With DFT-PBE, we obtain for HfTi3AlN3 (hafnium titanium aluminum nitride) [P-6m2, hexagonal] (+2% uniaxial strain along [11-20], other dimensions held) a density of states N(E) averaged over approximately EF ± 0.4 eV of 0.298 states/eV per atom.